Computed values

When SrCaZn (P4/mmm) is calculated with r2SCAN, the mean Bader basin volume (Sr) is 26.8 Å³, the mean Bader basin volume (Ca) is 25.1 Å³ and the mean Bader basin volume (Zn) is 49.2 Å³.
We ran r2SCAN on Zr2MoAl3 (R-3m) and found that its mean Bader basin volume (Zr) is 16.5 Å³, its mean Bader basin volume (Mo) is 27.5 Å³ and its mean Bader basin volume (Al) is 15.6 Å³.